r2SCAN meta-GGA run on zinc sulfide (ZnS) in P63mc, 1/3[2-1-10](0001) slip, on the shuffle plane (remark: not checked against measurements) finished: unstable stacking fault energy (also relaxed sideways) = 858 mJ/m², fraction of the slip at the energy's maximum (also relaxed sideways) = 0.5
RPBE on r2SCAN geometries run on tungsten disilicide (WSi2) in I4/mmm, 1/2[1-11](110) slip, 2.26 Å between the planes across the cut, both in-plane directions elongated by 2% (remark: not checked against measurements) finished: unstable stacking fault energy (also relaxed sideways) = 1797 mJ/m²